{"compound": "TiB2 (titanium diboride)", "space_group": "P6/mmm", "system": "Mn_Ti", "method": "optB86b-vdW on r²SCAN geometries", "remark": "not checked against measurements; may not be converged with the cell's size", "solution energy of Mn relative to bulk Mn and bulk Ti [eV]": 3.12}
{"compound": "aminated monoclinic HfO2(001), with 3.8 bridging NH2 and 3.8 bridging OH per nm²", "system": "O atom (in HO2; bonded to O, and to Hf of the surface) of reacted O3 (split into HO2 (with H from the slab, on Hf) and H2NO (with NH2 from the slab, with no bond to the surface)), coverage 0.95 per nm²", "method": "PBEsol ΔSCF on r²SCAN+rVV10 geometries", "remark": "not checked against measurements; the surface is metastable, as it has a lower form; other products may be lower", "O 1s core-level shift (CLS) from O bonded to O in the free O3 molecule [eV]": -4.59}